cubic Y2O3 (Ia-3), Al on Y's site, charge 0, on the Y site with 6 O at 2.25 to 2.33 Å, atom: Y with 6 O at 2.22 to 2.45 Å, 3.9 Å from the defect by r2SCAN ΔSCF (remark: such values missed their lab check, which had only other elements) => Y 3d binding energy shift with respect to the corresponding site in the pristine bulk 0.30 eV, Y 3d core-level binding energy shift relative to the average over Y sites in the perfect crystal 0.27 eV, initial-state term of ΔEB(Y 3d) (defective minus perfect crystal, same site) 0.32 eV, final-state contribution to the Y 3d core-level shift relative to the same site in the perfect crystal -0.02 eV